First-principles data

[DFT-PBEsol] beta-molybdenum diboride (space group #166), Br substitutional on B (site 1 of 2), 1 in 16: substitution energy E_sub = 5.61 eV
[hybrid DFT (HSE06)] monoclinic Mg3Cd3S5Te (space group #8), As substitutional on S (site 3 of 5), 1 in 15 (remark: doubtful: it includes the strain energy of another functional's geometry): substitution energy E_sub = 2.64 eV
[DFT-PBEsol] Zr3GeN (space group Cmcm), O substituting for N, 1 in 6: substitution energy E_sub = -1.54 eV
[hybrid DFT (HSE06)] Ca2Au3Zn4Sn (space group C222), Pd substituting for Au (8-fold site), 1 in 9: substitution energy E_sub = -0.66 eV